ordered Zn0.5Hg0.5Se0.75Te0.25 (P3m1) by HSE06 → conduction-band effective mass 0.06 m_e
yttrium lanthanum aluminum silicide YLaAl2Si2 (P-3m1) by TM → mean atomic volume 21 Å³ per atom
Fr3CsAt4 (Im-3m) by PBEsol → m_h* (harmonic average over directions) 0.873 m_e, Voigt–Reuss–Hill shear modulus 7.21 GPa, modulus of elasticity (Hill average) 18.01 GPa, largest normal-mode wavenumber at the simulation cell's Brillouin-zone center 52.40 cm^-1, mixing energy relative to FrAt and CsAt in the Pm-3m structure 0.657 meV/atom, polycrystalline Poisson's ratio ν (Hill average) 0.248
HgAlTlSnBr4 (Cm) by PBEsol → mean atomic volume 30 Å³ per atom
tungsten aluminum oxide WAlO4 (Cmmm), (001)-plane biaxial strain: -2% by r2SCAN → lowest optical phonon frequency at Γ (imaginary shown as negative) 134.6 cm^-1
LaAu2AgZn2 intermetallic (P-3m1) by r2SCAN → density of states within about 0.2 eV of the Fermi energy 0.523 states/eV per atom, intraband plasma frequency ω_p (isotropic average) 5.170 eV, ab-plane unscreened plasma frequency 5.618 eV, c-axis Drude plasma frequency 4.131 eV, orientation-averaged ρλ product 12.59 10⁻¹⁶ Ω m², (ρλ)_ab 11.02 10⁻¹⁶ Ω m²
calcium silver telluride CaAg2Te2 (P-3m1), at the lattice parameters of SrAg2Te2 by HSE06 → calculated min. direct gap 1.646 eV
B5N4P (Imm2) by r2SCAN-L → calculated VBM–CBM gap 0.8 eV
TaAg2 (Cmcm) by SevenNet-0 (machine-learned potential) → formation energy 0.3 eV atom⁻¹
Cs2NaIrCl6 (P-3m1) by PBEsol → lowest optical phonon frequency at Γ (imaginary shown as negative) 46.23 cm^-1, average high-frequency dielectric constant 2.953, directionally averaged long-wavelength refractive index 1.718, extraordinary minus ordinary refractive index -0.059
silver magnesium gallium oxide AgMg2GaO4 (I-42m), [001], [100] shear strain component = +1.12% by PET-OMAD-S (machine-learned potential) → strain energy 0.224 meV/atom, stress in shear 0.514 GPa
ordered In0.75Al0.25As0.5Sb0.5 (Pmm2), uniaxial strain ∥ [010]: +3% by PET-OMAD-S (machine-learned potential) → mean atomic volume 30 Å³ per atom
scandium bismuth sulfide Sc2BiS (C2/m) by AM05 → mean atomic volume 21 Å³ per atom
Ti4Ir3PtGe4 (P-43m) by r2SCAN → density of states within about 0.4 eV of the Fermi energy 0.968 states/eV per atom, Voigt–Reuss–Hill shear modulus 49.61 GPa, modulus of elasticity (Hill average) 135.9 GPa, largest normal-mode wavenumber at the simulation cell's Brillouin-zone center 278.0 cm^-1, mixing energy relative to TiPtGe and TiIrGe in the F-43m structure -2.056 meV/atom, polycrystalline Poisson's ratio ν (Hill average) 0.370
ordered Sn0.75Ge0.25O2 (P-4m2) by rigid-ion Morse (force field) → mean atomic volume 12 Å³ per atom
barium gallium silicide Ba2Ga3Si (P6/mmm), (11-20)-plane biaxial strain: -2% by r2SCAN (remark: without LO-TO splitting) → highest optical phonon frequency at Γ 331 cm^-1